{"compound": "InGaZnO4", "space_group": "P2/m", "system": "Al on Ga's site next to N on O's site, Ga and Zn ordered in rows, charge +2, spin 1/2, on the O site with 2 Ga and 2 Zn at a mean 1.99 Å, about Cs symmetry, nucleus: O with 2 Ga at 1.87 to 2.17 Å and 2 Zn at 1.97 to 2.00 Å, 3.29 Å from the atom with the most spin, mean of 2 alike", "method": "DD-PBE0 on HSE06 geometries", "¹⁷O A_iso [MHz]": -3.13, "electron–nuclear dipolar coupling constant T for ¹⁷O (A∥ = A_iso + 2T) [MHz]": -2.32, "¹⁷O NQCC [MHz]": -2.57, "net spin within the atom's Voronoi cell [electrons]": 0.012}
{"compound": "SiIOH on Si-terminated tetragonal MoSi2(112)", "method": "rev-vdW-DF2", "shortest adsorbate-surface Si-Si bond length [Å]": 2.29, "nearest-neighbour Si_ads–Mo_surf distance [Å]": 2.51, "O–H bond distance in the adsorbate [Å]": 0.97, "O–Si bond distance in the adsorbate [Å]": 1.66, "Si–I bond distance in the adsorbate [Å]": 2.53}
{"compound": "reaction MoF* → Mo* + F* on Mo/N-terminated β-Mo2N(001)", "method": "harmonic transition-state theory on r²SCAN+rVV10//rev-vdW-DF2", "remark": "the same calculation in rev-vdW-DF2 missed its lab check on barriers", "log10(k_1/s⁻¹), forward step, T = 200 °C": 1.0, "log10(k_1/s⁻¹), forward step, T = 300 °C": 3.0, "log10(k_1/s⁻¹), forward step, T = 400 °C": 4.4, "base-10 logarithm of the per-site reverse rate constant in s⁻¹ at 300 °C and unit coverages": 9.7}
{"compound": "gas-phase reaction Zn(vinyl)Cl → ZnHCl + C2H2", "method": "PBE0-D3(BJ)", "remark": "not checked against measurements", "298 K reaction enthalpy [kJ/mol]": 180.0, "ΔrS(298 K, 1 bar) [J/(mol K)]": 125}
{"compound": "RhAl", "space_group": "Pm-3m", "system": "C migration by the interstitial mechanism, at the highest saddle for diffusion in three dimensions, C next to 4 Al and 2 Rh", "method": "r²SCAN", "net Bader charge of carbon [e]": -1.80, "volume of the C atom's Bader basin [Å3]": 11.5}
{"compound": "a free-standing (111) film of 5 cation layers cut from polar orthorhombic (Pca21) HfO2", "system": "polar axis c, at +1.5% biaxial strain, bare", "method": "r²SCAN+rVV10", "remark": "not checked against measurements", "average bond length of 2-fold coordinated O at the positive polar surface [Å]": 2.02, "average q_Bader of O bound to 2 cations (P+ face) [e]": -1.29, "average bond length of 3-fold coordinated O at the positive polar surface [Å]": 2.15, "average q_Bader of O bound to 3 cations (P+ face) [e]": -1.34, "average bond length of 4-fold coordinated O at the positive polar surface [Å]": 2.19, "average q_Bader of O bound to 4 cations (P+ face) [e]": -1.35}
{"compound": "amorphous In-Ga-Zn oxide (In:Ga:Zn = 1:4:1)", "system": "O atom (neighbours Ga at 1.83 Å (which has 5 O), Zn at 1.94 Å (4 O), Zn at 2.04 Å (5 O); 2.35 Å from the defect) at an O vacancy holding two H (charge +1; as two H on metals; the missing O was bonded to 3 Ga and 1 Zn; nearest metals Ga at 1.8 Å, Ga at 2.0 Å, Ga at 2.4 Å, Zn at 2.5 Å and Ga at 3.5 Å)", "method": "r²SCAN", "remark": "a learned potential made the glass; the structure isn't a minimum in HSE06; this form is never the stable one in HSE06", "¹⁷O isotropic hfcc [MHz]": -28.4, "smallest-magnitude ¹⁷O A-tensor principal component [MHz]": -15.8, "intermediate-magnitude ¹⁷O A-tensor principal component [MHz]": -16.0, "largest-magnitude principal value of the ¹⁷O hyperfine tensor [MHz]": -53.3}
{"compound": "bilayer 3R-MoS2 with stacking sequence AbA-BcB from bottom to top", "system": "strain: +2% biaxial, stacking order: bottom → top, anions: uppercase", "method": "rev-vdW-DF2", "remark": "not checked against measurements", "valence band edge referenced to the upper vacuum level [eV]": -5.617, "E_CBM − E_vac (top side) [eV]": -4.794}
{"compound": "isolated neutral Os–Au atom pair", "system": "pair energy minus the sum of the isolated-atom energies, lowest state found", "method": "scalar-relativistic CCSD(T)", "remark": "not checked against measurements; lacks spin-orbit coupling, which matters here", "energy relative to the separated atoms at R = 2.2 Å [eV]": -0.856, "energy relative to the separated atoms at R = 2.4 Å [eV]": -1.639}
{"compound": "zinc telluride", "system": "tellurium-site silicon (SiTe)", "method": "DD-RSH-CAM", "d_NN(Si–Zn) at q = 0 [Å]": 2.41, "silicon displacement from the lattice site in the 0 charge state [Å]": 0.09, "d_NN(Si–Zn) at q = -1 [Å]": 2.35, "silicon displacement from the lattice site in the -1 charge state [Å]": 0.10, "d_NN(Si–Zn) at q = -2 [Å]": 2.33, "silicon displacement from the lattice site in the -2 charge state [Å]": 0.03}
{"compound": "orthorhombic (Pca2_1) ZrO2(111) ferroelectric capacitor with N-terminated MoN(0001) electrodes at zero bias", "system": "6 cation layers thick, NiAs-type MoN strained to match the film, single domain with abrupt interfaces, polarization relative to cubic fluorite, layers numbered along the polarization direction", "method": "r²SCAN+rVV10", "remark": "not checked against measurements; an electrode reconstructed; the film became distorted at an interface", "N(E_F) in cation plane 1 [per eV per cation]": 0.011, "N(E_F) in cation plane 2 [per eV per cation]": 0.00083, "N(E_F) in cation plane 3 [per eV per cation]": 5.1e-05, "N(E_F) in cation plane 4 [per eV per cation]": 1.1e-05, "N(E_F) in cation plane 5 [per eV per cation]": 0.00014, "N(E_F) in cation plane 6 [per eV per cation]": 0.0032}
{"compound": "W_Si in WSi2(112) (tetragonal phase, Si termination, depth 4.4 Å)", "method": "BEEF-vdW on rescaled rev-vdW-DF2 geometries", "remark": "the same calculation in rev-vdW-DF2 missed its lab check on pure metals", "ΔE_sub (W from W(s), Si to Si(s)) [eV]": 2.33}